DFT results

Zr2Pd2InBi (I-42d) was studied in PET-OMAD-S (machine-learned potential), where its second-order elastic constant C44 equals 50.87 GPa, its Poisson's ratio (Hill) equals 0.310, its longitudinal sound velocity v_l (polycrystalline) equals 4.369 km/s, its shear sound speed (polycrystalline) equals 2.291 km/s and its Debye temperature from elastic constants equals 274.3 K.